crystal, space group, theory, mean atomic volume [Å^3/atom]
SnSr3Te4, Pm-3m, r2SCAN+rVV10, 35.9
Ba3Nb3W2O15, P4/m, optB86b-vdW, 13.7